Computed values

| Crystal | System | Functional | Result |
|---|---|---|---|
| Lu + Pb system (two neutral atoms in free space) | lowest electronic state found, positive if the Pb end is positive | scalar-relativistic r²SCAN | dipole at 0.45 Å internuclear separation -2.54 D; dipole at 0.5 Å internuclear separation -2.33 D; dipole at 0.6 Å internuclear separation -3.68 D; dipole at 0.7 Å internuclear separation -6.71 D; dipole at 0.8 Å internuclear separation -5.95 D; dipole at 0.9 Å internuclear separation -5.94 D |
| gaseous W((CH3)3CNH)((CH3)3CN)(N(CH3)2)2(CH3O) | - | ωB97X-D3(BJ) | electric dipole magnitude 2.05 D |